DFT results

| compound | case | theory | remark | energy of the pre-reaction complex relative to the gas-phase molecule and the bare glass [eV] |
|---|---|---|---|---|
| vitreous GeO2 | reaction Ge-O + HBr → Ge-Br + H-O of one molecule with one Ge-O bond, attack on the Ge of an GeO4 unit at one 1.75 Å bond chosen for a low saddle point, leaving O shared by 2 Ge with a bridging angle of 127° | rev-vdW-DF2 on r²SCAN+rVV10 geometries | not checked against measurements; a learned potential made the glass | -0.47 |
| amorphous H12Si108 (a-Si:H, 10 at.% H) | reaction Si-H + CH3OH → Si-OCH3 + H2 of one molecule with one Si-H bond, attack on Si at one representative 1.5 Å bond, its nearest-neighbour distances being 1.50 Å to H and 2.33, 2.35 and 2.48 Å to Si, with the outgoing H attached to 1 Si | r²SCAN+rVV10 | not checked against measurements; a learned potential made the glass; some cells of the glass have a lower form | -0.20 |
| vitreous ZrSiO4 | reaction Si-O + H2 → Si-H + H-O of one molecule with one Si-O bond, attack at the Si of one SiO4 unit, 1.64 Å bond taken as typical, leaving O shared by 2 Si with a bridging angle of 120° | r²SCAN+rVV10 | not checked against measurements; a learned potential made the glass; the search is unsure in glasses with a metal | 0.07 |
| vitreous LaAlO3 | reaction Al-O + CH3OH → Al-OCH3 + H-O of one molecule with one Al-O bond, one site chosen for a low-lying TS, bond length 1.72 Å, attacked Al neighbors: 4 O, leaving O neighbors: 1 Al + 2 La, angles to the bond: 103°, 143° | r²SCAN+rVV10 | not checked against measurements; a learned potential made the glass; other bonds change too; the search is unsure in glasses with a metal | 0.11 |
| Si52N56H16 model of Si-rich a-SiN:H with 13% hydrogen content | reaction Si-Si + HCl → Si-Cl + H-Si of one molecule with one Si-Si bond, for a typical Si–Si bond of 2.44 Å, with 3 N and 1 Si neighbors on the attacked atom and 3 N and 1 Si on the leaving atom, whose other bonds make angles of 90°, 114° and 119° with this bond | rev-vdW-DF2 on r²SCAN+rVV10 geometries | not checked against measurements; the glass is a bond-switching model | 3.60 |
| FSG (SiOF) with 7 at.% F (modeled as Si36F8O68) | reaction Si-O + H2S → Si-SH + H-O of one molecule with one Si-O bond, attack at the Si of one SiO4 unit, 1.62 Å bond taken as typical, leaving O shared by 2 Si with a bridging angle of 142° | rev-vdW-DF2 on r²SCAN+rVV10 geometries | not checked against measurements; the glass is a bond-switching model | -0.44 |
| hydrogen-free silicon oxycarbide glass with 9 atomic percent carbon (simulated as Si42C10O64) | reaction Si-O + HBr → Si-Br + H-O of one molecule with one Si-O bond, at one Si–O–Si linkage of 133°, 1.67 Å breaking bond selected for a low-energy final state, target Si bonded to 4 O, leaving O to 2 Si | r²SCAN+rVV10 | not checked against measurements; the glass is a bond-switching model | -0.54 |
| BSG (Si30B8O72, B:Si = 4:15) | reaction Si-O + H2 → Si-H + H-O of one molecule with one Si-O bond, at one 1.63 Å bond picked for a low transition state and for a low product, with the attacked Si bonded to 4 O, and the leaving O to 1 B and 1 Si at an angle of 137° to the bond | rev-vdW-DF2 on r²SCAN+rVV10 geometries | not checked against measurements; the glass is a bond-switching model | 0.11 |
| porous OSG (SiCOH) with CH3/Si = 2/3 (Si27C18O45H54 cell) | reaction Si-CH3 + H2S → Si-SH + CH4 of one molecule with one Si-CH3 bond, a single typical 1.84 Å bond between the attacked Si (bound to 3 O, 1 C) and the leaving C (bound to 3 H, 1 Si, angles to the bond 110°, 111°, 111°) | r²SCAN on r²SCAN+rVV10 geometries | not checked against measurements; the glass is a bond-switching model | -0.19 |
| vitreous InGaZnO4 | reaction Ga-O + NH3 → Ga-NH2 + H-O of one molecule with one Ga-O bond, at a representative 1.84 Å Ga–O bond, with the attacked Ga coordinated by 4 O, and the leaving O by 2 Ga and 1 Zn at 118° and 122° to that bond | rev-vdW-DF2 on r²SCAN+rVV10 geometries | not checked against measurements; a learned potential made the glass; other bonds change too; the search is unsure in glasses with a metal | 0.57 |
| borophosphosilicate glass (BPSG) with 3 B and 2 P atoms per 14 Si atoms (Si28B6P4O75 cell) | reaction B-O + H2S → B-SH + H-O of one molecule with one B-O bond, single representative site, bond length 1.36 Å, bond angle 137° at the leaving O, nearest neighbors 3 O for the attacked B and 1 B and 1 Si for the leaving O | r²SCAN on r²SCAN+rVV10 geometries | not checked against measurements; the glass is a bond-switching model | 0.40 |
| Si36O75H6 model of amorphous SiO2 with a 1:6 OH-to-Si ratio | reaction Si-OH + H2S → Si-SH + H2O of one molecule with one Si-OH bond, one site selected for a low-lying product, d(Si–O) = 1.62 Å, ∠Si–O–H = 118°, attacked Si with 4 O neighbors, leaving O with 1 H and 1 Si | rev-vdW-DF2 on r²SCAN+rVV10 geometries | not checked against measurements; the glass is a bond-switching model | -0.65 |
| vitreous GeS2 | reaction Ge-S + H2S → Ge-SH + H-S of one molecule with one Ge-S bond, attack at the Ge of one GeS4 unit, 2.22 Å bond taken as typical, leaving S shared by 2 Ge with a bridging angle of 106° | rev-vdW-DF2 on r²SCAN+rVV10 geometries | not checked against measurements; a learned potential made the glass | -0.40 |
| amorphous GeSe2 | reaction Ge-Se + HF → Ge-F + H-Se of one molecule with one Ge-Se bond, at one 2.4 Å bond picked for a low product, with the attacked Ge bonded to 4 Se, and the leaving Se to 2 Ge at an angle of 79° to the bond | rev-vdW-DF2 on r²SCAN+rVV10 geometries | not checked against measurements; a learned potential made the glass | -0.34 |
| a-SiO2 with a low mass density | reaction Si-O + H2 → Si-H + H-O of one molecule with one Si-O bond, at one Si–O–Si linkage of 134°, 1.64 Å breaking bond selected for a low-energy final state, target Si bonded to 4 O, leaving O to 2 Si | r²SCAN on r²SCAN+rVV10 geometries | not checked against measurements; the glass is a bond-switching model | -0.04 |
| vitreous Y2O3 | reaction Y-O + NH3 → Y-NH2 + H-O of one molecule with one Y-O bond, for one 2.44 Å Y–O linkage taken as typical, its attacked Y having 6 bonds to O and its outgoing O bridging 4 Y at 100°, 106° and 142° to the linkage | rev-vdW-DF2 on r²SCAN+rVV10 geometries | not checked against measurements; a learned potential made the glass; other bonds change too; the search is unsure in glasses with a metal; counted from a lower form of the glass | 0.14 |
| vitreous As2Se3 | reaction As-Se + NH3 → As-NH2 + H-Se of one molecule with one As-Se bond, attack at the As of one AsSe3 unit, 2.5 Å bond taken as typical, leaving Se shared by 2 As with a bridging angle of 88° | rev-vdW-DF2 on r²SCAN+rVV10 geometries | not checked against measurements; a learned potential made the glass | 0.05 |
| amorphous SiO_x (x = 1.75) in a supercell of composition Si40O70 | reaction Si-O + HBr → Si-Br + H-O of one molecule with one Si-O bond, attack at the Si of one SiO4 unit, 1.63 Å bond taken as typical, leaving O shared by 2 Si with a bridging angle of 137° | rev-vdW-DF2 on r²SCAN+rVV10 geometries | not checked against measurements; the glass is a bond-switching model | -0.06 |
| vitreous Y2Si2O7 | reaction Si-O + HF → Si-F + H-O of one molecule with one Si-O bond, attack at the Si of one SiO4 unit, 1.67 Å bond taken as typical, leaving O shared by 2 Si with a bridging angle of 123° | r²SCAN on r²SCAN+rVV10 geometries | not checked against measurements; a learned potential made the glass; the search is unsure in glasses with a metal | -0.85 |
| vitreous Si4O5N2 | reaction Si-N + HBr → Si-Br + H-N of one molecule with one Si-N bond, one representative 1.73 Å bond, attacked Si coordinated by 2 O and 2 N, leaving N by 3 Si at 123° and 125° to that bond | r²SCAN on r²SCAN+rVV10 geometries | not checked against measurements; a learned potential made the glass | 1.27 |
| vitreous TiO2 | reaction Ti-O + H2S → Ti-SH + H-O of one molecule with one Ti-O bond, for one 1.88 Å Ti–O bond chosen for its low-energy transition state, attacked Ti coordinated by 6 O, leaving O by 3 Ti, Ti–O–Ti angles 94° and 131° to that bond | r²SCAN+rVV10 | not checked against measurements; a learned potential made the glass; other bonds change too; the search is unsure in glasses with a metal; includes a lasting rearrangement of the glass | 0.25 |
| amorphous Hf2Si2O5N2 | reaction Hf-N + H2 → Hf-H + H-N of one molecule with one Hf-N bond, at one 2.05 Å bond picked for a low transition state, with the attacked Hf bonded to 4 O and 1 N, and the leaving N to 1 Si and 2 Hf at angles of 99° and 122° to the bond | PBE0-D3(BJ) on r²SCAN+rVV10 geometries | not checked against measurements; a learned potential made the glass; the search is unsure in glasses with a metal | 0.35 |
| hydrogenated amorphous silicon carbonitride (SiCN:H) with 21% H (modelled as Si46N32C26H28) | reaction Si-N + H2 → Si-H + H-N of one molecule with one Si-N bond, at one 1.79 Å bond picked as typical, with the attacked Si bonded to 4 N, and the leaving N to 3 Si at angles of 115° and 124° to the bond | PBE0-D3(BJ) on r²SCAN+rVV10 geometries | not checked against measurements; the glass is a bond-switching model; this glass's gap and easiest reactions may be those of defects | 0.36 |
| vitreous Ta2O5 | reaction Ta-O + CH3OH → Ta-OCH3 + H-O of one molecule with one Ta-O bond, attack on the Ta of an TaO6 unit at one 1.9 Å bond chosen for a low saddle point, leaving O shared by 2 Ta with a bridging angle of 130° | PBE0-D3(BJ) on r²SCAN+rVV10 geometries | not checked against measurements; a learned potential made the glass; other bonds change too; the search is unsure in glasses with a metal | -0.21 |
| vitreous Ga2O3 | reaction Ga-O + H2S → Ga-SH + H-O of one molecule with one Ga-O bond, for one 1.91 Å Ga–O bond chosen for its low-energy transition state, attacked Ga coordinated by 5 O, leaving O by 3 Ga, Ga–O–Ga angles 120° and 121° to that bond | PBE0-D3(BJ) on r²SCAN+rVV10 geometries | not checked against measurements; a learned potential made the glass; the search is unsure in glasses with a metal | -0.09 |
| Si30C10O55H30 model of organosilicate glass (SiCOH) with a methyl-to-silicon ratio of 1:3 | reaction Si-O + HBr → Si-Br + H-O of one molecule with one Si-O bond, for a single site chosen for its low-energy product, bond length 1.63 Å, the Si under attack bound to 3 O and 1 C and the departing O to 2 Si at 151° to that bond | r²SCAN+rVV10 | not checked against measurements; the glass is a bond-switching model | 0.06 |
| vitreous GeSe | reaction Ge-Ge + H2 → Ge-H + H-Ge of one molecule with one Ge-Ge bond, for a typical Ge–Ge bond of 2.72 Å, with 2 Se and 1 Ge neighbors on the attacked atom and 2 Se and 2 Ge on the leaving atom, whose other bonds make angles of 114°, 115° and 127° with this bond | r²SCAN on r²SCAN+rVV10 geometries | not checked against measurements; a learned potential made the glass | 0.11 |
| P-doped silica glass (PSG, atomic P/Si = 1/8, Si32P4O74 supercell) | reaction P-O + CH3OH → P-OCH3 + H-O of one molecule with one P-O bond, one site chosen for a low-lying TS, bond length 1.58 Å, attacked P neighbors: 4 O, leaving O neighbors: 1 P + 1 Si, P–O–Si angle: 137° | rev-vdW-DF2 on r²SCAN+rVV10 geometries | not checked against measurements; the glass is a bond-switching model | -0.52 |
| amorphous SiOCN with 11% H (modelled as Si40O40N18C10H14) | reaction Si-N + HBr → Si-Br + H-N of one molecule with one Si-N bond, at one 1.75 Å bond picked for a low transition state and for a low product, with the attacked Si bonded to 2 O and 2 N, and the leaving N to 3 Si at angles of 125° and 126° to the bond | r²SCAN+rVV10 | not checked against measurements; the glass is a bond-switching model | -0.59 |
| vitreous La2Si2O7 | reaction La-O + NH3 → La-NH2 + H-O of one molecule with one La-O bond, one representative site: d(La–O) = 2.64 Å, attacked La neighbors 8 O, leaving O neighbors 1 Si + 3 La, ∠La–O–X = 94°, 98°, 113° from this bond | PBE0-D3(BJ) on r²SCAN+rVV10 geometries | not checked against measurements; a learned potential made the glass; the search is unsure in glasses with a metal | 0.09 |
| amorphous SiC:H with a hydrogen content of 42 at.% (simulation cell Si40C44H60) | reaction Si-H + H2S → Si-SH + H2 of one molecule with one Si-H bond, typical Si–H bond (1.48 Å), Si coordinated by 1 H + 1 C + 2 Si, leaving H bonded to 1 Si | rev-vdW-DF2 on r²SCAN+rVV10 geometries | not checked against measurements; the glass is a bond-switching model | 0.11 |
| amorphous Zn2SiO4 | reaction Si-O + NH3 → Si-NH2 + H-O of one molecule with one Si-O bond, at one 1.63 Å bond picked as typical, with the attacked Si bonded to 4 O, and the leaving O to 1 Si and 2 Zn at angles of 124° and 129° to the bond | PBE0-D3(BJ) on r²SCAN+rVV10 geometries | not checked against measurements; a learned potential made the glass; other bonds change too; the search is unsure in glasses with a metal; counted from a lower form of the glass | 0.31 |